{"compound": "tetragonal SnCo2Zr2Te", "space_group": "P-4m2, No. 115", "system": "temperature: 300", "method": "HSE", "component of the lattice thermal conductivity tensor along c at 300 K (DFT-HSE06, BTE) [W/mK]": 22.08}
{"compound": "orthorhombic Sn2ZrO6", "space_group": "Cmmm, No. 65", "system": "temperature: 300", "method": "HSE", "component of the lattice thermal conductivity tensor along c at 300 K (DFT-HSE06, BTE) [W/mK]": 39.10}
{"compound": "tetragonal BeZnS2", "space_group": "P-4m2, No. 115", "system": "temperature: 300", "method": "HSE", "component of the lattice thermal conductivity tensor along c at 300 K (DFT-HSE06, BTE) [W/mK]": 21.12}
{"compound": "orthorhombic SnIn3ZnP5", "space_group": "C222, No. 21", "system": "temperature: 300", "method": "HSE", "component of the lattice thermal conductivity tensor along c at 300 K (DFT-HSE06, BTE) [W/mK]": 37.62}
{"compound": "rock-salt YN", "system": "temperature: 300", "method": "HSE", "component of the lattice thermal conductivity tensor along c at 300 K (DFT-HSE06, BTE) [W/mK]": 21.35}
{"compound": "Li2YScC2", "space_group": "P-4m2", "system": "temperature: 300", "method": "HSE", "component of the lattice thermal conductivity tensor along c at 300 K (DFT-HSE06, BTE) [W/mK]": 19.93, "Δκ_L/κ_L from natural to isotopically pure composition (HSE06, 300 K) [%]": 1.9}
{"compound": "Ti2SnO6", "space_group": "P-31m", "system": "temperature: 300", "method": "HSE", "component of the lattice thermal conductivity tensor along c at 300 K (DFT-HSE06, BTE) [W/mK]": 7.16}
{"compound": "half-Heusler CoVGe", "system": "temperature: 300", "method": "HSE", "component of the lattice thermal conductivity tensor along c at 300 K (DFT-HSE06, BTE) [W/mK]": 35.09, "Δκ_L/κ_L from natural to isotopically pure composition (HSE06, 300 K) [%]": 7.1}
{"compound": "monoclinic Zn3Tl2Te4", "space_group": "C2/c, No. 15", "system": "temperature: 300", "method": "HSE", "component of the lattice thermal conductivity tensor along c at 300 K (DFT-HSE06, BTE) [W/mK]": 0.51}
{"compound": "monoclinic MoSrO4", "space_group": "P21/c, No. 14", "system": "temperature: 300", "experimental value": "MoSrO4 (scheelite, I41/a): thermal conductivity 0.041 W/(cm K) (single crystal, along c)", "method": "HSE", "component of the lattice thermal conductivity tensor along c at 300 K (DFT-HSE06, BTE) [W/mK]": 1.03}
{"compound": "hexagonal GaYO3", "space_group": "P63cm, No. 185", "system": "temperature: 300", "method": "HSE", "component of the lattice thermal conductivity tensor along c at 300 K (DFT-HSE06, BTE) [W/mK]": 13.48}
{"compound": "15R-ZnS", "system": "temperature: 300", "experimental value": "ZnS (phase not stated): thermal conductivity 27 W/(m K) (grade ZnS(m))", "method": "HSE", "component of the lattice thermal conductivity tensor along c at 300 K (DFT-HSE06, BTE) [W/mK]": 29.64}